Simulation summary

Crystal, Case, Functional, Remark, Result
a-InGaZnO (In:Ga:Zn = 3:1:2), "O atom (neighbours Ga at 1.87 Å (which has 4 O), Zn at 2.19 Å (4 O), In at 2.31 Å (5 O), In at 2.35 Å (5 O); 2.79 Å from the defect) at an O vacancy (charge +2; the missing O was bonded to 3 In and 1 Zn; nearest metals In at 2.4 Å, In at 2.4 Å, In at 2.4 Å, Zn at 2.9 Å and In at 3.2 Å)", LAK on r²SCAN geometries, "such values missed their lab check; a learned potential made the glass; the sign means little, as η is near 1", ¹⁷O quadrupolar coupling constant C_Q 3.73 MHz; EFG asymmetry parameter η 0.99
α-cristobalite SiO2(101) with 4.9 OCH3 per nm², surface O atom (bonded to 2 Si; 2.7 Å below the surface's top heavy atom; one of 16 alike), r²SCAN+rVV10, -, smallest bonded O–Si distance 1.61 Å; length of the longest oxygen–silicon bond 1.62 Å